Computed values

Cl at the coincidence interface of Mo(110) with N-terminated WC-type TaN(0001), one solute atom per 1.05 nm², matched at 15:14 surface cells, rotated by 0.4°, TaN strained by 1.4% and -0.7%; RPBE (remark: the same calculation in r2SCAN missed its lab check; an idealized interface, with no sites tried inside the TaN; the fracture surfaces are metastable); free-surface minus interface segregation energy per solute atom (Rice-Wang, negative = embrittling), with the solute on the Mo fracture surface: -4.93 eV